DFT results

Formula & Symmetry & Case & Functional & Remark & Result \\
\hline
ordered Hf$_{0.25}$Ti$_{0.75}$N & C2/m, No. 12 & - & PET-OMAD-S (machine-learned potential) & - & volume per atom 10 Å^3/atom \\
V$_{2}$AlO$_{4}$ & I4$_{1}$/amd, No. 141 & (001) in-plane biaxial strain of -1% & DFT (PBE) & doubtful & N(E) within ~0.4 eV of E$_{F}$ 0.353 states/eV per atom \\